adsorbate-free Ru(0001) paired with hydroxylated monoclinic-phase ZrO2(-111) bearing 4.5 bridging OH per square nanometre, initial uptake of RuO4 with no inhibitor, under 10 Pa of precursor | transition-state theory on r2SCAN+rVV10 (no better than guessing on published processes) (remark: this method missed its lab check on sticking probabilities; first steps on ideal surfaces, not a film's selectivity; the limits are for a further step that takes 1 s or no time; this approach missed its lab check on selectivity; uptake on Ru(0001) may be too high) | lower bound on the uptake rate on Ru(0001) relative to that on ZrO2 at 150 °C, as log10 0.0 | lower bound on the uptake rate on Ru(0001) relative to that on ZrO2 at 250 °C, as log10 0.3 | lower bound on the uptake rate on Ru(0001) relative to that on ZrO2 at 350 °C, as log10 0.7 | upper end of the range of log10(rate on Ru(0001) / rate on ZrO2) for uptake at 150 °C 3.3 | upper end of the range of log10(rate on Ru(0001) / rate on ZrO2) for uptake at 250 °C 6.0 | upper end of the range of log10(rate on Ru(0001) / rate on ZrO2) for uptake at 350 °C 7.7